Simulation summary

* IrCaBaH5 (P4/nmm, #129): r2SCAN crystal density 5.53 g/cm3, atomisation energy per atom 3.53 eV per atom
* triclinic WCuO4 (P-1, #2): r2SCAN crystal density 7.74 g/cm3, ΔE vs. competing phases 1 meV/atom, atomisation energy per atom 5.67 eV per atom [measured: density = 7.79 g/cm³ (distorted wolframite, single crystal, X-ray density, X-ray diffraction)]
* UNF2 (Cmcm): r2SCAN+rVV10 crystal density 9.43 g/cm3, atomisation energy per atom 6.16 eV per atom
* VCaNaO4 (Cmcm, #63): r2SCAN crystal density 3.05 g/cm3, ΔE vs. competing phases 13 meV/atom, atomisation energy per atom 5.59 eV per atom